Simulation summary

At the DFT-PBEsol level, ordered In0.75Ga0.125Al0.125P (space group Pm, no. 6) shows a hole effective mass (harmonic mean over directions) of 0.193 m_e.
According to DFT (LDA), NaCl-type KBr (external pressure of 1 GPa) has a hole effective mass (harmonic mean over directions) of 1.005 m_e.